Formula & Space group & Theory & Remark & Share of the equilibrium shape on its main form of face [%] \\
\hline
Pt4Cu3 & R3, No. 146 & r2SCAN+rVV10 & 50% if the elements aren't told apart & 36 \\